DFT results

r2SCAN+rVV10 run on organosilicate glass (SiCOH) with one methyl group to each Si (modelled as Si22C22O33H66), reaction Si-CH3 + CH3OH → Si-OCH3 + CH4 of one molecule with one Si-CH3 bond, at one 1.85 Å bond picked for a low transition state, with the attacked Si bonded to 2 O and 2 C, and the leaving C to 3 H and 1 Si at angles of 111°, 111° and 112° to the bond (remark: the glass is a bond-switching model) finished: zero-point contribution to the precursor-state energy (referenced to the gas-phase molecule and pristine glass) = 0.06 eV, zero-point energy (ZPE) contribution to the transition state energy, referenced to the isolated molecule and the empty glass = -0.06 eV, zero-point energy correction to the energy of reaction (from the gas-phase molecule and the empty glass, with the by-product released as free gas) = -0.01 eV